Compound	Space group	Case	Functional	Superconducting transition temperature from anisotropic Eliashberg theory in r2SCAN, including any correction for spin-orbit coupling [K]
Nb2MoSe	P4/nmm	spin-orbit: if heavy	anisotropic Eliashberg theory in r²SCAN	9.5
GeNb	No. 62	spin-orbit: if heavy	anisotropic Eliashberg theory in r²SCAN	12.0
C6Na	No. 47	spin-orbit: if heavy	anisotropic Eliashberg theory in r²SCAN	42.2
N4NbTi3	No. 156	-	anisotropic Eliashberg theory in r²SCAN	9.1